When Fe_Ga–Be_i in GaN (defect charge +2, Cs point symmetry) is calculated with HSE06 at r2SCAN's lattice, the average distance between the defect Be atom and 3 neighboring N atoms is 1.672 Å.